DFT results

r2SCAN run on orthorhombic Bi2SiO5 in Cmc2_1 finished: ρ = 7.82 g/cm3, signed distance to the hull of all other phases (positive above) = 11 meV atom⁻¹, cohesive energy (E_coh) = 4.91 eV atom⁻¹
r²SCAN+rVV10 run on Pb2YAgTe4 in Cmmm finished: ρ = 7.38 g/cm3, signed distance to the hull of all other phases (positive above) = 53 meV atom⁻¹, cohesive energy (E_coh) = 3.70 eV atom⁻¹
r²SCAN+rVV10 run on TlBa4Pb2InO12 in R-3 finished: ρ = 7.98 g/cm3, cohesive energy (E_coh) = 4.62 eV atom⁻¹, DOS(E_F) = 0.364 per eV per atom
r2SCAN run on orthorhombic YTaNb2O6 (yttrium tantalum niobium oxide) in Cmcm finished: ρ = 7.19 g/cm3, signed distance to the hull of all other phases (positive above) = 36 meV atom⁻¹, cohesive energy (E_coh) = 7.19 eV atom⁻¹
r2SCAN run on orthorhombic PdBr2 (palladium bromide) in Pnnm finished: ρ = 4.97 g/cm3, signed distance to the hull of all other phases (positive above) = 24 meV atom⁻¹, cohesive energy (E_coh) = 2.66 eV atom⁻¹; vs experiment: PdBr2 (P21/c): cohesive energy 2.47 eV per atom (heats of formation); PdBr2 (monoclinic, P21/c): density 5.173 g/cm³ (289 K)
r²SCAN+U run on monoclinic V2O5 (vanadium oxide) in P2_1/c finished: ρ = 3.22 g/cm3, signed distance to the hull of all other phases (positive above) = 15 meV atom⁻¹; vs experiment: V2O5 (α, Pmmn): density 3.4 g/cm³
r²SCAN+U run on monoclinic Li3CrF6 (lithium chromium fluoride) in P2_1/c finished: ρ = 3.22 g/cm3
r2SCAN run on rhombohedral Ti2Zr5N6H2 in R-3m finished: ρ = 6.56 g/cm3, signed distance to the hull of all other phases (positive above) = 39 meV atom⁻¹, cohesive energy (E_coh) = 6.39 eV atom⁻¹, DOS(E_F) = 0.34 per eV per atom
r2SCAN run on HfO2 in Pa-3 finished: ρ = 10.18 g/cm3, signed distance to the hull of all other phases (positive above) = 151 meV atom⁻¹, cohesive energy (E_coh) = 7.67 eV atom⁻¹; vs experiment: HfO2 (phase not stated): density 10.108 g/cm³ (X-ray diffraction), cohesive energy 7.815 eV per atom (heats of formation)
r2SCAN run on CoPTe in P213 finished: ρ = 7.27 g/cm3, signed distance to the hull of all other phases (positive above) = 106 meV atom⁻¹, cohesive energy (E_coh) = 3.70 eV atom⁻¹
r2SCAN run on tetragonal LiVN2 (lithium vanadium nitride) in I-42d finished: ρ = 3.17 g/cm3, signed distance to the hull of all other phases (positive above) = 20 meV atom⁻¹, cohesive energy (E_coh) = 4.95 eV atom⁻¹
r2SCAN run on Gd2CF2 in P-3m1 finished: ρ = 7.84 g/cm3, signed distance to the hull of all other phases (positive above) = -71 meV atom⁻¹, cohesive energy (E_coh) = 6.07 eV atom⁻¹
vdW-DF-cx run on orthorhombic PaTe (protactinium telluride) in Cmcm finished: ρ = 11.38 g/cm3, DOS(E_F) = 2.20 per eV per atom
r²SCAN+rVV10 run on monoclinic KGaTe2 (potassium gallium telluride) in C2/c finished: ρ = 4.32 g/cm3, signed distance to the hull of all other phases (positive above) = 15 meV atom⁻¹, cohesive energy (E_coh) = 3.05 eV atom⁻¹
r²SCAN+rVV10 run on AgMg2InS4 in Cmmm finished: ρ = 4.44 g/cm3, signed distance to the hull of all other phases (positive above) = 28 meV atom⁻¹, cohesive energy (E_coh) = 3.82 eV atom⁻¹
r²SCAN+rVV10 run on tetragonal Y5GaSe4 (yttrium gallium selenide) in I4/m finished: ρ = 5.69 g/cm3, signed distance to the hull of all other phases (positive above) = -8 meV atom⁻¹, cohesive energy (E_coh) = 5.41 eV atom⁻¹, DOS(E_F) = 0.30 per eV per atom